DFT results

## Ta3W2Mo3P8 (space group Pm), neutral P vacancy (site 8 of 8), 32-atom cell
r2SCAN+SOC results
near-Fermi-level density of states (DOS, window half-width ≈ 0.4 eV): 0.440 states/eV per atom

## Ca2Pb4Se3S3 (space group No. 47)
r2SCAN-L results
remark: doubtful: it includes the strain energy of another functional's geometry
heat of formation: -1.20 eV per atom